Crystal & Space group & Method & Bulk modulus [GPa] \\
\hline
rhombohedral Mg$_{2}$Hg$_{3}$STe$_{4}$ & R3m, rhombohedral & PET-OMat-S (machine-learned potential) & 35 \\
orthorhombic Ti$_{3}$Ru & Cmcm, orthorhombic & DFT-PBEsol & 160 \\
LaMgAg2In2 & P-3m1 & PET-MAD-S 1.6 (machine-learned potential) & 65 \\
Sr2MnO2Cl2 & I4/mmm & DFT-PBEsol & 55 \\